First-principles data

| Formula | Space group | System | Theory | Remark | Result |
|---|---|---|---|---|---|
| NaMn4V3O12 | Im-3 | - | PBE+U | - | magnetic moment 1.00 μB per atom |
| SrCdVO4 | I4mm | - | DFT (r2SCAN) | doubtful: it includes the strain energy of another functional's geometry | formation energy -2.37 eV per atom |
| Ba2TiZrO6 | P4/mmm | at 6 GPa | CHGNet 0.3.0 (machine-learned potential) | - | volume 13.8 Å³ per atom |
| Pb3CdS4 | R-3m | (0001) plane strained biaxially by +3%, remaining dimensions unchanged | DFT (PBE) | - | mean distance to the nearest neighbour 2.976 Å; shortest distance from Pb to its first shell of neighbours 3.038 Å; longest distance from Pb to its first shell of neighbours 3.052 Å |